First-principles data

When unstrained GeO2 (tetragonal, rutile, P42/mnm) is measured, the refractive index is 2.05. DFT-LDA predicts that rutile germanium dioxide (P42/mnm) (+1.8% shear strain between [001] and [100]) has a long-wavelength refractive index (mean over directions) of 2.078.

GGA-PBEsol gives intermetallic MoRu2RhAl2 (P4mm) a density of states within about 0.2 eV of the Fermi level of 0.569 states/eV per atom, a shear modulus (Hill average) of 112.6 GPa, a Young's modulus (Hill average) of 292.6 GPa, an elastic constant C11 of 391.3 GPa, an elastic constant C12 of 125.4 GPa and an elastic constant C13 of 213.1 GPa.

r²SCAN predicts that Ca2Co4Si2GeSb (Amm2) has a mean distance from Sb to its 4 nearest neighbours of 2.459 Å.

DFT-LDA predicts that intermetallic CdZr2Al (P4/mmm) has a volume of 19.0 Å³/atom.

r²SCAN predicts that La6As3P (Cm) has a lowest optical phonon at the zone centre (negative if imaginary) of 60.00 cm⁻¹.

GFN1-xTB (tight binding) gives wurtzite GaP (P63mc) (+0.5% biaxial strain in the (11-20) plane) an energy relative to the unstrained cell of 0.500 meV/atom and a mean in-plane stress, positive in tension of 0.708 GPa.

OFR2 predicts that MgCd2HgSe4 (I-42m) (+2.4% biaxial strain in the (001) plane) has an energy relative to the unstrained cell of 3.683 meV/atom and a mean in-plane stress, positive in tension of 0.883 GPa.

CAM-B3LYP predicts that InGaSSe (P3m1) (-0.75% biaxial strain in the (0001) plane) has a calculated band gap of 4.04 eV.

PET-OMAD-S (machine-learned potential) predicts that ruthenium germanide (RuGe2) (C2/m) (at 10 GPa) has a lowest optical phonon at the zone centre (negative if imaginary) of 130.0 cm⁻¹.

r2SCAN+D3(BJ) gives rubidium lithium fluoride (RbLi2F3) (I4/mmm) a lowest optical phonon at the zone centre (negative if imaginary) of 117.8 cm⁻¹, a mean electronic relative permittivity of 2.104, a long-wavelength refractive index (mean over directions) of 1.450 and a birefringence (extraordinary less ordinary index) of 0.002.

GGA-PBEsol gives intermetallic Sc3Ni (Immm) a calculated band gap of 0.00 eV.

GGA-PBEsol gives LuMgNO (P4/mmm) (+3% biaxial strain in the (110) plane, other dimensions held) an energy relative to the unstrained cell of 25.76 meV/atom and a mean in-plane stress, positive in tension of 10.76 GPa.

BLYP predicts that hafnium vanadium nitride (Hf3VN4) (Pmmm) has a density of states within about 0.2 eV of the Fermi level of 0.524 states/eV per atom and a largest spin moment on one atom of 0.000 μB.

GGA-PBEsol predicts that SrSiSn3 (Fmm2) (on the lattice of SrAlSn3) (remark: doubtful) has a density of states within about 0.2 eV of the Fermi level of 0.404 states/eV per atom.

HSE gives titanium molybdenum carbide (Ti2Mo2C3) (C2/m) (+2.25% biaxial strain in the (001) plane) (remark: without LO-TO splitting) a highest zone-center phonon frequency of 741 cm-1.

BEEF-vdW gives intermetallic Ca3Pd6Sn2Pb (C2/m) (remark: doubtful: it includes the strain energy of another functional's geometry) an energy of mixing from CaPd2Sn and CaPd2Pb in the R-3m structure of 11.20 meV/atom.

r2SCAN+D3(BJ) gives Ti3S2Se4 (P3m1) (-1% biaxial strain in the (0001) plane) a lowest optical phonon at the zone centre (negative if imaginary) of 26.52 cm⁻¹.

PBEsol+SOC gives BaSi2 (P6/mmm) (-1% uniaxial strain along [11-20]) a density of states within about 0.2 eV of the Fermi level of 0.600 states/eV per atom and a mean Fermi velocity of 5.588 10⁵ m/s.

MACE-MPA-0 (machine-learned potential) gives intermetallic HfZrGa (P4/nmm) a volume of 20.5 Å³/atom.

optB86b-vdW gives zirconium germanide (Zr2Ge) (I4/mcm) a density of states within about 0.2 eV of the Fermi level of 0.505 states/eV per atom.

PET-OMAD-S (machine-learned potential) gives titanium vanadium carbide (Ti2VC3) (P-3m1) a formation energy of -0.82 eV/atom.

HSE predicts that Ba3Ga3Ge2SbO14 (P321) has a calculated smallest direct gap of 5.135 eV.

GGA-PBEsol predicts that BaSr3O4 (Pm-3m) (remark: without LO-TO splitting) has a highest zone-center phonon frequency of 291 cm-1.

r²SCAN predicts that CdGa4Sb4Te (R3m) (on the lattice of CdGa4Bi4Te) has a mean distance to the nearest neighbour of 2.744 Å and a mean distance from the Sb site to its 4 nearest neighbours of 2.754 Å.